optB88-vdW//r2SCAN+rVV10 predicts that tricarbonyl(trimethylenemethane)ruthenium adsorbed on a full inhibitor layer of HCOOH (bound by HCOOH + OH* → CHO2* + H2O; 4.1 per nm²) on amorphous SiO2 with 4.1 OH per nm² (1.45 nm² cell) (remark: not checked against measurements; one patch of a glass that a learned potential made; the slab has a lower form) has an energy of molecular adsorption, with negative values meaning bound of -0.69 eV.